Q: What does r2SCAN+rVV10 give for a random solid solution of Mg0.067Ge0.933Te (space group R3m)?
A: The energy of formation is -0.10 eV/atom.

Q: What does r2SCAN+rVV10 give for a random solid solution of GaAs0.378Sb0.622 (space group F-43m)?
A: The energy of formation is -0.27 eV/atom.